When ordered Ge₀.₅Si₀.₅O₂ (space group Pc) is calculated with PBE0@PBE, the calculated E_gap is 6.89 eV.

When Fe₂CoCu(110) (space group Pmmm) (6.2 Å film) is calculated with GGA-PBE, the magnetic moment is 1.78 μ_B/atom.

When hexagonal lanthanum oxysulfide(112̄0) (8.0 Å film) is calculated with HSE06@PBE, the conduction band minimum below the vacuum level is 1.13 eV.

When TiMoN₂ (space group P6̄) is calculated with RPBE (remark: doubtful), the mean density of states in a window of roughly ±0.4 eV centred on E_F is 0.227 states/eV per atom.

When BiSbSe₂Te (space group C2/m) is calculated with vdW-DF-cx (remark: doubtful: the gap is so narrow that the bands may be inverted), the m_e* is 0.11 mₑ.

We ran GGA-PBEsol on rock-salt scandium bismuthide(001) (space group Fm3̄m) (15.0 Å film) and found that its calculated E_gap is 0.00 eV.

We ran GGA-PBE on TlSe-type thallium indium diselenide(101) (5.2 Å film) (remark: doubtful: it includes the strain energy of another functional's geometry) and found that its E_surf is 0.13 J/m2.

When BN (cubic, F-43m) is measured, the electron affinity is -0.3 eV. We ran r²SCAN on zinc-blende boron nitride(110) (19.1 Å film) and found that its conduction band minimum below the vacuum level is 3.80 eV.